DFT results

Within DFT (PBEsol), AlInGa2P3As in Pm is found to have a bulk elastic modulus of 76 GPa.
Within PET-MAD-S 1.6+D3(BJ) (machine-learned potential), GeS2Se2Sn in C2/m is found to have a bulk elastic modulus of 38 GPa.
Within PET-OMAD-S (machine-learned potential), Al4AuPd in R-3m is found to have a bulk elastic modulus of 108 GPa.
GeSiSn2 in R3m was studied in PET-OMat-S+D3(BJ) (machine-learned potential), where its bulk elastic modulus equals 51 GPa.
Within DFT-LDA, Ge4SSe3 in Pm is found to have a bulk elastic modulus of 44 GPa.
Within MACE-MPA-0 (machine-learned potential), LiNaNbO6Ta in R3 is found to have a bulk elastic modulus of 66 GPa.
Ge5Si7 in Cm was studied in DFT-LDA, where its bulk elastic modulus equals 88 GPa.
Within DFT (PBEsol), CCr2NNb2 in P4mm is found to have a bulk elastic modulus of 299 GPa.
diamond cubic elemental tin was studied in DFT-LDA, where its bulk elastic modulus equals 46 GPa. Experimentally, Sn (Fd-3m) has a bulk modulus of 42.6 GPa (α (diamond cubic)).
GaInN2 in P-4m2 was studied in GFN1-xTB (tight binding), where its bulk elastic modulus equals 87 GPa.
Within r2SCAN meta-GGA, thallium gallium ditelluride (TlGaTe2) in I4/mcm is found to have a bulk elastic modulus of 25 GPa.
Within DFT (PBEsol), CdHgS6Zr2 in R32 is found to have a bulk elastic modulus of 88 GPa.
Within MACE-MPA-0+D3(BJ) (machine-learned potential), Bi2InSbTe6 in Pm is found to have a bulk elastic modulus of 35 GPa.
Within SevenNet-l3i5 (machine-learned potential), Fe7NbTa5 in R3m is found to have a bulk elastic modulus of 212 GPa.
Within r2SCAN meta-GGA, TiNb3C2N2 in P-6m2 is found to have a bulk elastic modulus of 305 GPa.
S8Sn3Zr in R-3m was studied in SevenNet-0+D3(BJ) (machine-learned potential), where its bulk elastic modulus equals 38 GPa.